## cubic Al1 Ni1 in Pm-3m, (110) APB, with a shift of 1/2[1-11], after sliding sideways from the ideal structure
r2SCAN results
remark: rough
excess volume per unit fault area, ΔV/A: 0.09 Å

## wurtzite GaN with Be on 16.7% of the cation sites and Zr on 16.7% of the cation sites, stress-free, one quasi-random Ga32Be8Zr8N48 cell, single domain
r2SCAN results
remark: not checked against measurements
elastic stiffness constant C11: 294 GPa
elastic stiffness constant C12: 132 GPa
elastic stiffness constant C13: 118 GPa
elastic stiffness constant C33: 281 GPa
elastic stiffness constant C44: 86 GPa

## bixbyite In₂O₃, C-for-O substitution, charge +2, atom: O with 1 C at 1.28 Å and 2 In at 2.34 to 2.39 Å, 1.3 Å from the defect
HSE06 ΔSCF on r2SCAN geometries results
remark: such values missed their lab check
EB(O 1s) − EB(O 1s, perfect crystal): 3.48 eV

## trifluoroacetylacetone (enol) adsorbed on amorphous HfO2 with 6.7 OH per nm², coverage 0.84 per nm², intact
ωB97M-V//r2SCAN+rVV10 results
remark: not checked against measurements; one small patch, and a learned potential made the glass; at best metastable, as a reacted form is lower in r2SCAN+rVV10
adsorption energy, defined as E(adsorbate/surface) − E(surface) − E(free adsorbate): -1.41 eV

## vacant O site near the junction of SiO₂ with the (001) surface of Si, 3.1 Å into the amorphous SiO2 from interface 2, at a site bonded to 2 Si
HSE06 results
remark: one site in one model; this method missed its lab check
isotropic hyperfine coupling constant A_iso of the 29Si nucleus with the most spin density, charge state +1: -1247.4 MHz

## a-SiOCN containing 11 at.% H (Si₄₀O₄₀N₁₈C₁₀H₁₄ cell), reaction Si-N + HCl → Si-Cl + H-N of one molecule with one Si-N bond, at one 1.72 Å bond picked for a low transition state, with the attacked Si bonded to 1 O and 3 N, and the leaving N to 1 H and 2 Si at angles of 116° and 116° to the bond
rev-vdW-DF2 on r2SCAN+rVV10 geometries results
remark: the same calculation in r2SCAN+rVV10 missed its lab check on reaction energies; the glass is a bond-switching model; the attacked bond doesn't fully break
overall reaction energy from the free gas molecule and guest-free glass to the product (negative if downhill): -0.52 eV

## intermediate in the aqueous cleavage of the Si-H bond of Si(AsH2)(SiH3)(OH)-H (a cluster model of silicon with arsenic) by HF2⁻, 3 further explicit waters, etchant at 1 mol/L, associative path; at this point: adduct
B3LYP-D4/C-PCM results
silicon–hydrogen separation along the bond to the leaving group: 1.491 Å
new Si–F bond length: 1.811 Å
angle between the newly formed bond and the leaving-group bond: 89 degrees

## AlCpI2 adsorbed on Al-terminated γ-TiAl(110)
detailed balance with unit sticking on RPBE//rev-vdW-DF2 results
remark: the same calculation in rev-vdW-DF2 missed its lab check on binding energies; some starts fell apart, so it may be short-lived
lg(k_des/s⁻¹) at T = 200 °C: 11.9
lg(k_des/s⁻¹) at T = 300 °C: 12.8
lg(k_des/s⁻¹) at T = 400 °C: 13.5

## amorphous Al2O3 with 7.2 OH per nm², reaction [C2H5S2]* + MoO2Cl2 → Cl* + [C2H5S2]MoO2Cl at a full inhibitor layer of 1,2-ethanedithiol (bound by ethanedithiol + OH* → C2H5S2* + H2O; 2.7 per nm²), 1.11 nm² cell, gas at 10 Pa
transition-state theory on rev-vdW-DF2//r2SCAN+rVV10 results
remark: not checked against measurements; an unconfirmed saddle; one patch of a glass that a learned potential made; the slab has a lower form; with estimated vibrations
activation energy of the reaction from the adsorbed state, from the local Arrhenius slope at 400 °C: 0.51 eV
log k (base 10, k in s⁻¹) for the surface reaction from the adsorbed state at 400 °C: 9.4
base-10 logarithm of the reactive sticking coefficient, 400 °C: -3.1

## bare TiN(100), reaction Ru(tmm)(CO)3 → Ru(tmm)(CO)2* + CO* (Ru(tmm)(CO)3 = tricarbonyl(trimethylenemethane)ruthenium) at a full inhibitor layer of CF3COOH (bound by CF3COOH → C2O2F3* + ½ H2; 5.6 per nm²), 1.78 nm² cell, gas at 10 Pa
transition-state theory on optB88-vdW//r2SCAN+rVV10 results
remark: not checked against measurements; from a constrained structure, not a true saddle; its electronic state is in doubt; the final products' energy is unknown; with estimated vibrations
log10 of the net rate per site in s⁻¹ at 150 °C, ignoring competing reactions: -66.4
log10 of the net rate per site in s⁻¹ at 250 °C, ignoring competing reactions: -54.2
log10 of the net rate per site in s⁻¹ at 350 °C, ignoring competing reactions: -45.8

## the coincidence interface of tetragonal WSi2(110) with N-terminated TiN(111), matched at 4:9 surface cells, rotated by 0.2°, TiN strained by 1.2% and 0.4%
PBEsol results
remark: not checked against measurements; an idealized interface; a lower structure may exist; its electronic or magnetic state is unsure
cleavage energy within the WSi₂, with the interfacial WSi₂ layer remaining attached: 4.84 J m-2

## isolated Ru adatom on the single-layer W0.75Ru0.25/W(110) surface alloy
PBEsol results
remark: the same calculation in r2SCAN+rVV10 missed its lab check on metal adatoms; the added element's arrangement is assumed
E_ads (vs. isolated atom, negative = bound): -7.465 eV

## cubic Ir in Fm-3m, titanium impurity atoms dissolved
PBEsol on r2SCAN geometries results
remark: the same calculation in r2SCAN missed its lab check on differences between solutes; this route is in doubt
Q_vac (equilibrium, from the most stable site): 4.79 eV

## Al(CH3)3 adsorbed on Mo(110) precovered with 10.7 F per nm², 1.12 nm² cell
rev-vdW-DF2 results
remark: this method missed its lab check on clean surfaces; the layer rearranges into a higher form than its reference, and a lower one may exist; an adsorbed state may be short-lived; the layer has a lower arrangement that the search missed
adsorption energy difference from the bare surface (positive if weaker): 0.28 eV

## rutile SnO₂, Y-for-Sn substitution, charge -1, no free-carrier scattering, 1e20 defects/cm³
HSE06 (partly with r2SCAN force constants) + T-matrix and Boltzmann transport results
remark: the same calculation in r2SCAN missed its lab check on dopants that give free carriers; the defect's scattering is probably a little low
in-plane (⊥ c) lattice thermal conductivity at 300 K: 35.3 W/mK
phonon thermal conductivity parallel to the c-axis at T = 300 K: 52.9 W/mK

## gas-phase reaction TiCp(NMe2)3 + SiH4 → TiCpH(NMe2)2 + SiH3(NMe2)
CCSD(T)//PBE0-D3(BJ) results
remark: not checked against measurements; a lower saddle may have been missed
apparent enthalpy barrier of the single step at 298 K, relative to infinitely separated reactants: 82.2 kJ/mol

## reaction Al(C2H5)2(Cp)* → Al(C2H5)(Cp)* + C2H5* on Al/Rh-terminated RhAl(110)
optB88-vdW//rev-vdW-DF2 results
remark: this method puts whole depositions too far uphill
ΔEr (each adsorbed species calculated separately): -0.16 eV

## amorphous In-Ga oxide (In:Ga = 1:1), O atom (bonded to 3 Ga; 2.82 Å from the defect) at an O vacancy holding two H (charge +2; as one H on metal and a hydroxyl; the missing O was bonded to 1 In and 2 Ga; nearest metals Ga at 1.6 Å, In at 2.1 Å, Ga at 2.7 Å, Ga at 3.0 Å and In at 3.2 Å)
HSE06 on r2SCAN geometries results
remark: such values missed their lab check; a learned potential made the glass
¹⁷O quadrupolar coupling constant C_Q: 6.40 MHz

## Si₀.₅Ge₀.₅(100)-(2×1) with one H per dimer atom, etch step (*Ge)2(*SiH)GeH + H(g) → (*Ge)2GeH2 + *SiH• (H• breaking the Ge-Si dimer bond, from the Ge side), 1.22 nm² cell
r2SCAN+rVV10 results
remark: not checked against measurements; one random arrangement of the alloy
ΔE from the separated reactants to the product: -1.21 eV

## wurtzite GaN in P63mc, B on Ga's site next to B on Ga's site, charge +1, spin 1/2, about C1 symmetry, nucleus: Ga with 4 N at 1.94 to 2.00 Å, 3.26 Å from the atom with the most spin
HSE06 results
remark: the isotropic part lacks core polarization
isotropic hyperfine parameter a(⁶⁹Ga): -9.25 MHz
axial hyperfine coupling constant b of ⁶⁹Ga (with A∥ = a + 2b): 0.66 MHz

## oxygen interstitial in the subsurface region of Mo₃Si(110) (Si-terminated), the most weakly bound atom of an adsorbed layer of 4.4 O atoms/nm² (3 per cell), with the others left on the surface, most stable site up to 2.15 Å deep
rev-vdW-DF2 results
remark: a host atom moved far off its site
signed vertical distance of O above the clean slab's top atoms: -0.41 Å
d_min(O–Si): 1.77 Å
d_min(O–Mo): 2.10 Å
d(O–O) to the nearest other atom of the adlayer: 2.55 Å
AIM atomic charge q_O: -1.37 e

## single Si_Al defect in the first atomic layer of Al₃Sc(111) (Al/Sc termination)
r2SCAN+rVV10 on rescaled rev-vdW-DF2 geometries results
remark: the same calculation in rev-vdW-DF2 missed its lab check on pure metals
formation energy of substitutional Si on the Al site (referenced to the elemental solids): -0.17 eV
energy of the impurity at this site relative to the same kind of site 4.9 Å deep (negative means more stable here): -0.33 eV

## bare ruthenium(0001), reaction Mo(cht)(CO)3 → C10H7MoO3* + H* (by C-H scission; Mo(cht)(CO)3 = tricarbonyl(cycloheptatriene)molybdenum), 1.01 nm² cell
RPBE//r2SCAN+rVV10 results
remark: r2SCAN+rVV10 missed its lab check on barriers; the adsorbed molecule has a nearly broken bond
activation barrier from the adsorbed state: 0.82 eV

## La₂Si₂O₇ (amorphous), reaction Si-O + H2O → Si-OH + H-O of one molecule with one Si-O bond, at one 1.6 Å bond picked as typical, with the attacked Si bonded to 4 O, and the leaving O to 1 Si and 2 La at angles of 124° and 134° to the bond
transition-state theory on r2SCAN+rVV10 results
remark: not checked against measurements; a learned potential made the glass; other bonds change too; the search is unsure in glasses with a metal; the highest of 3 saddles; includes the molecule's move from another atom, where it may react more easily; rough, as the saddle's unstable mode wasn't resolved; a higher saddle may lie on the way; no tunnelling or back reaction
log10(k/s⁻¹) at 400 °C, with the molecule already next to the bond: 0.5
log10(k/s⁻¹) at 900 °C, with the molecule already next to the bond: 5.9

## rhombohedral Al5 Mo1 in R-3c
HSE06 results
remark: not checked against measurements
ρλ along the a axis at constant λ: 22.8 ×10⁻¹⁶ Ω m²
ρλ along the c axis at constant λ: 20.1 ×10⁻¹⁶ Ω m²
(ρ₀λ)_avg, average over transport directions, constant mean free path: 21.8 ×10⁻¹⁶ Ω m²

## gas-phase dissociative ionization e⁻ + ZnCl2(PMe3) → ZnCl(PMe3)⁺ + Cl + 2 e⁻
r2SCAN-D4//ωB97X-D3(BJ) results
remark: not checked against measurements
0 K thermochemical limit for the reaction: 9.98 eV

## Si(001)-2×1 with H background coverage around the reaction site and one Ga atom just beneath that site, reaction SiHCl3(g) → SiHCl2* + Cl* (dissociative adsorption) at the two atoms of one dimer (bare Si and bare Si), 2.36 nm² cell
r2SCAN+rVV10 results
remark: this method missed its lab check on barriers
activation energy from the adsorbed state: 0.48 eV
saddle-point energy relative to the separated reactants: 0.12 eV
reverse activation energy: 1.82 eV
overall reaction barrier, maximum energy rise from any state to a subsequent state: 0.48 eV

## amorphous mixed oxide of indium, gallium and zinc in the atomic proportions 2:1:2, In atom (bonded to 6 O; 3.02 Å from the defect) at interstitial H (charge -1; as a hydroxyl; nearest metals Ga at 2.4 Å, Zn at 2.4 Å, Zn at 2.6 Å, Zn at 2.7 Å and Zn at 2.9 Å)
HSE06 on r2SCAN geometries results
remark: such values missed their lab check, which had only other elements; a learned potential made the glass; metals trap two of the electrons, and in HSE06 such forms are almost never as stable as charge +1; includes a lasting rearrangement of the glass; the sign means little, as η is near 1
¹¹⁵In quadrupolar coupling constant C_Q: 106 MHz

## N(CH₃)₃(ads) on Pt(111)
rev-vdW-DF2 results
remark: this method missed its lab check on binding energies
ΔG of adsorption at 200 °C and a pressure of 10 Pa, harmonic adsorbate model: -0.10 eV
ΔG of adsorption at 300 °C and a pressure of 10 Pa, harmonic adsorbate model: 0.15 eV
ΔG of adsorption at 400 °C and a pressure of 10 Pa, harmonic adsorbate model: 0.41 eV

## amorphous mixed oxide of indium, gallium and zinc in the atomic proportions 2:1:1, O atom (bonded to 3 In; 3.13 Å from the defect) at an O vacancy holding one H (charge +1; as H on metal; the missing O was bonded to 1 In and 2 Ga; nearest metals In at 1.9 Å, Ga at 2.4 Å, Ga at 2.7 Å, Zn at 3.2 Å and Zn at 3.3 Å)
HSE06 on r2SCAN geometries results
remark: such values missed their lab check; a learned potential made the glass
¹⁷O quadrupolar coupling constant C_Q: -5.23 MHz

## amorphous mixed oxide of indium, gallium and zinc in the atomic proportions 1:3:2, O atom (bonded to 2 Ga and 1 Zn; 2.55 Å from the defect) at an O vacancy holding one H (charge +1; as H on metal; the missing O was bonded to 2 In, 1 Ga and 1 Zn; nearest metals In at 2.1 Å, In at 2.2 Å, Ga at 2.2 Å, Zn at 2.6 Å and Zn at 3.6 Å)
r2SCAN results
remark: not checked against measurements; a learned potential made the glass; without the cell's charged background, about 0.2 eV higher per unit of positive charge; with the core hole its sign may differ
initial-state O 1s core-level binding energy shift relative to the O average in the defect-free film: 0.13 eV
initial-state contribution to the O 1s binding energy shift, referenced to the same atom with no defect present: 0.45 eV

## wurtzite ZnO, N-for-O substitution neighboring a Cu-for-Zn substitution, charge 0, spin 1, about C1 symmetry, nucleus: O with 4 Zn at 1.96 to 1.99 Å, 3.72 Å from the atom with the most spin
HSE06 results
net p-electron spin within the atom's projector augmented-wave sphere: 0.026 electrons